Simulation summary

Q: What does r2SCAN+rVV10 give for an isolated C atom on free-standing pristine single-layer 1H-MoS2 (remark: barely checked against measurements; a lower state that displaces an atom of the sheet isn't counted)?
A: The binding energy at the most stable site (relative to the free atom, positive if bound) is 2.72 eV.

Q: What does r²SCAN give for gallium monophosphide in F-43m, cubic (sheared along [11-2] on (111), cell otherwise free to relax)?
A: The length of the most stretched Ga–P bond at 0% shear strain is 2.361 angstrom, the length of the most stretched Ga–P bond at 1.4% shear strain is 2.361 angstrom, the length of the most stretched Ga–P bond at 3.5% shear strain is 2.362 angstrom, the length of the most stretched Ga–P bond at 7% shear strain is 2.366 angstrom, the length of the most stretched Ga–P bond at 10.5% shear strain is 2.371 angstrom and the length of the most stretched Ga–P bond at 14% shear strain is 2.378 angstrom.

Task: estimate the r²SCAN result for a Ga atom (bonded to 4 O; 3.14 Å from the defect) at an O vacancy (charge 0; the missing O was bonded to 1 In and 2 Ga; nearest metals In at 1.7 Å, Ga at 1.8 Å, Ga at 2.6 Å, Ga at 3.1 Å and In at 3.8 Å) in amorphous In-Ga-Zn oxide (In:Ga:Zn = 3:2:1) (remark: such values missed their lab check; a learned potential made the glass).
Answer: ⁷¹Ga NMR quadrupolar coupling parameter C_Q 17.2 MHz and electric field gradient asymmetry parameter 0.45

Task: estimate the rev-vdW-DF2 result for the band of the rock of NH2 bonded to Hf (one mode per cell) at the reacting site before the step N-HfCl(NH2)2* + NH3 → N-Hf(NH2)3* + HCl (earlier: HfCl4 binds at N-H and loses Cl as HCl, then NH3 replaces the grafted group's Cl with NH2, releasing HCl (twice)) on β-Si3N4(0001) with 6.0 NH2 and 6.0 NH per nm² (1.5 nm² cell) (remark: not checked against measurements; less sure, as it couples to atoms that were held).
Answer: IR intensity per cell with the field normal to the surface 8.8 km/mol

Task: estimate the r2SCAN ΔSCF on r2SCAN+rVV10 geometries result for a surface Al atom (bonded to 3 N, and to N of the adsorbate; 0.1 Å above the adsorbate-free surface's top heavy atom; Al-N 1.81 to 1.93 Å, Al-adsorbate N 1.93 Å) beside reacted Sn(NMe2)4 (split into C4H12N2Sn (on Al and N), C2H6N (on Al and N) and C2H6N (on Al)) on pristine AlN (10-10) facet (adsorbed at an areal density of 0.59/nm²) (remark: its lab check passed, but had no case like this; other products may be lower).
Answer: binding energy offset of the aluminum 2p3/2 photoemission peak from the substrate's own peak -0.27 eV, initial-state component of the Al 2p3/2 binding energy shift with respect to the substrate line -0.35 eV and final-state (screening) contribution to the Al 2p3/2 binding energy shift from the substrate line 0.08 eV

Task: estimate the ωB97M-V/SMD//B3LYP-D4 result for Ta-O bond breaking by HF2⁻(aq) in Ta2O5 modeled as a TaO(OH)2-OTaO(OH)2 cluster (1 additional explicit water molecule(s), 1 M etchant, pathway starting with coordination of the new group to the metal) (remark: this method missed its lab check; includes the metal's uptake of water; the metal may hold too few waters; with so few waters the separated reactants lie too high, so the etchant seems too reactive; forms with a further bridge, which can be much lower, were left out).
Answer: G_rel of the product complex (25 °C, reference: infinitely separated reactants) -82.5 kJ mol⁻¹

Q: What does HSE06 on r2SCAN geometries give for an O atom (bonded to 4 Zn at 1.89 to 2.05 Å) in amorphous indium gallium zinc oxide with an atomic ratio of In:Ga:Zn = 1:3:6 (defect-free, melt-quenched sample 7) (remark: such values missed their lab check; a learned potential made the glass)?
A: The ¹⁷O quadrupole coupling C_Q (eQV_zz/h) is -1.98 MHz.

Task: estimate the BEEF-vdW on rev-vdW-DF2 geometries result for an ordered monolayer of the phosphonic acid C6H7O3P (R-PO(OH)2 → RPO3H* + ½ H2, R = phenyl) on adsorbate-free Rh(111) surface (Γ = 4.6 molecules nm⁻², 2/cell) (remark: not checked against measurements).
Answer: monolayer formation energy per molecule from the uncoated substrate and the vapor (negative values favorable) -1.04 eV and WF of the uncoated surface 5.36 eV

Task: estimate the collision-limit rate theory on r2SCAN-D4//ωB97X-D3(BJ) result for the gas-phase protolysis Cu(dmap)2 + HCOOH → Cu(HCOO)(dmap) + Hdmap (Hdmap: 1-dimethylamino-2-propanol, dmap: 1-dimethylamino-2-propoxide) (remark: the same calculation in ωB97M-V missed its lab check on rates; no saddle was found, and the real rate may be far lower).
Answer: upper limit to log₁₀ k at 100 °C (high-pressure limit, k in cm³ molecule⁻¹ s⁻¹) -9.6, upper limit to log₁₀ k at 200 °C (high-pressure limit, k in cm³ molecule⁻¹ s⁻¹) -9.5, upper limit to log₁₀ k at 300 °C (high-pressure limit, k in cm³ molecule⁻¹ s⁻¹) -9.4 and upper limit to log₁₀ k at 400 °C (high-pressure limit, k in cm³ molecule⁻¹ s⁻¹) -9.4

Q: What does detailed balance with unit sticking on optB88-vdW//rev-vdW-DF2 give for atomic Cl adsorbed on Al-terminated Ni2Al3(10-11) (remark: the same calculation in rev-vdW-DF2 missed its lab check on binding energies)?
A: The log10 k_des (s⁻¹) at 200 °C is -31.8, the log10 k_des (s⁻¹) at 300 °C is -23.8 and the log10 k_des (s⁻¹) at 400 °C is -18.2.

Q: What does r²SCAN give for Cu_Ta in tantalum(III) nitride in P-62m, hexagonal (lowest-energy inequivalent site)?
A: The net Bader charge of copper is 0.50 e, the atomic magnetic moment of copper is 0 μ_B, the V_rel is -2.1 Å3 and the shortest Cu-N interatomic distance is 2.03 angstrom.

Q: What does PBEsol on rescaled r2SCAN geometries give for N_i in tantalum aluminum carbide (Ta2AlC) in P6_3/mmc, hexagonal (NH3/H2 atmosphere at 1 bar per gas, in the absence of compound formation) (remark: not checked against measurements; beyond the dilute limit, so only a formal value)?
A: The log10 of the nitrogen solubility (atoms per host atom) at 100 °C is 9.3, the log10 of the nitrogen solubility (atoms per host atom) at 400 °C is 5.4 and the log10 of the nitrogen solubility (atoms per host atom) at 800 °C is 3.8.